First-principles data

HLE17 predicts that Cu₂CdGeSe₂S₂ in P4̄2m (superlattice period 2 + 2) has a conduction-band effective mass of 0.16 mₑ.
rev-vdW-DF2 gives SnSeS in P3m1 (superlattice period 2 + 2) a conduction-band effective mass of 0.29 mₑ.
r²SCAN predicts that K₂ScInO₄ in P6̄m2 (superlattice period 2 + 2) has a conduction-band effective mass of 0.51 mₑ.
MVS predicts that In₂NbVO₈ in C2/m (superlattice period 2 + 2) has a conduction-band effective mass of 3.88 mₑ.
HLE17 gives KAlO₂ in P6₃/mmc a conduction-band effective mass of 0.51 mₑ.
optPBE-vdW gives Ga₄TeSeS₂ in P3m1 (superlattice period 1 + 1) a conduction-band effective mass of 0.16 mₑ.
PBEsol gives LiIn₂AsS₂ in I4̄m2 a conduction-band effective mass of 0.10 mₑ.
PBEsol gives ordered Ba₀.₅Sr₀.₅S₃ in Pc (superlattice period 2 + 2) a conduction-band effective mass of 0.73 mₑ.
PBEsol gives RbZnP in P6₃/mmc a conduction-band effective mass of 0.14 mₑ.
PBEsol gives BeMgCdSSe₂ in Pmn2₁ (superlattice period 2 + 2) a conduction-band effective mass of 0.19 mₑ.
EV93 predicts that α-PtO₂ in P3̄m1 has a conduction-band effective mass of 0.97 mₑ.
r2SCAN+D3(BJ) gives zinc blende ZnS a conduction-band effective mass of 0.20 mₑ. Measurements on it find an electron mass of 0.34 m_e (cubic).
PBEsol+D3(BJ) gives CsBiTe₂ in R3m a conduction-band effective mass of 0.14 mₑ.
LDA predicts that ordered Mg₀.₅Zn₀.₅S in P3m1 (superlattice period 1 + 1) has a conduction-band effective mass of 0.19 mₑ.
HSE06 gives scheelite-type CaMoO4 in I41/a a conduction-band effective mass of 2.36 mₑ.
PBEsol predicts that ZnCN₂ in R3̄m has a conduction-band effective mass of 0.69 mₑ.
PBEsol predicts that AgAl₂S₃Br in Cm has a conduction-band effective mass of 0.26 mₑ.
PBEsol predicts that ordered Hf₀.₅Zr₀.₅O₂ in P2₁ (superlattice period 4 + 4) (remark: doubtful) has a conduction-band effective mass of 1.29 mₑ.
TM predicts that MgAl2Se4 in P-42m has a conduction-band effective mass of 0.23 mₑ.
HSE06 gives Cs₂AuCuTe₂ in C2/m a conduction-band effective mass of 0.37 mₑ.
AM05 predicts that Sr₂Li₂BiSbTe₆ in Pm (superlattice period 1 + 1) has a conduction-band effective mass of 0.19 mₑ.
SOGGA gives Cs₂AuCuTeSe in C2/m (superlattice period 2 + 2) a conduction-band effective mass of 0.36 mₑ.
SG4 gives CaScCuSe₃ in P2₁/m (remark: doubtful) a conduction-band effective mass of 0.50 mₑ.
WC gives 2H-CuGaO₂ in P6₃/mmc a conduction-band effective mass of 0.45 mₑ.
r²SCAN gives CaO₂ in I4/mmm a conduction-band effective mass of 1.33 mₑ.
GLLB-SC predicts that Hg₂Mg₄S₂Te₃Se in Cm has a conduction-band effective mass of 0.13 mₑ.
PBEsol gives BaSr2TeSe2 in Cc (remark: doubtful) a conduction-band effective mass of 0.37 mₑ.
PBEsol predicts that BaSrIn₂Sn₂H₂ in Pm (superlattice period 1 + 1) has a conduction-band effective mass of 0.23 mₑ.
PBEsol gives t-LaVO₄ a conduction-band effective mass of 1.19 mₑ.
PBEsol predicts that RbTlK₂Cd₂O₄ in P4mm (superlattice period 1 + 1) has a conduction-band effective mass of 1.03 mₑ.
r²SCAN predicts that B2AsP in P-4m2 (1 + 1 superlattice) (remark: doubtful) has a conduction-band effective mass of 0.39 mₑ.
optPBE-vdW predicts that BaHOBr in P63mc has a conduction-band effective mass of 0.38 mₑ.